First-principles data

## SnGeI4 (space group Pmm2)
r2SCAN results
r2SCAN mean in-plane electron effective mass me*: 0.15 m_0